First-principles data

silicon replacing Hf at the (-111) twin boundary in monoclinic HfO2, charge 0, one solute atom per 1.32 nm² by PBEsol (remark: not checked against measurements) => segregation energy from a substitutional site in bulk HfO2 (negative if bound) (most stable site) -1.17 eV